Calculated properties

compound  system  theory  remark  result
Si  F$_{\mathrm{i}}$-C$_{\mathrm{Si}}$ complex, charge +1, C1 but nearly Cs symmetry, local vibrational mode: the 4th highest of 4  r²SCAN  -  harmonic vibrational frequency shift on substituting ¹³C for the defect's ¹²C -16.2 cm^-1
monoclinic HfO$_{2}$  N$_{\mathrm{i}}$-Si$_{\mathrm{Hf}}$ complex, charge +3, C1 symmetry, local vibrational mode: the 4th highest of 4  r²SCAN  its lab check passed, but had no case like this; may lie within the host's longitudinal optical band  harmonic wavenumber shift Δν for ¹⁵N-for-¹⁴N substitution at the defect's nitrogen atom -1.7 cm^-1